Crystal  Case  Method  Remark  Conduction band minimum below the vacuum level [eV]
In5GaS6  nanosheet, cell parameters taken from In5GaSe6  HSE06@PBE  -  4.75
TiNBr  sheet  HSE06 hybrid DFT  -  5.43
ordered HfTe0.5Se0.5S  nanosheet, in-plane ε_xx = ε_yy = +0.5%  r2SCAN meta-GGA  -  4.90
WS2  nanosheet  HSE06 hybrid DFT  doubtful: the step to a band edge, which was taken from another method's bands, may not hold here  3.73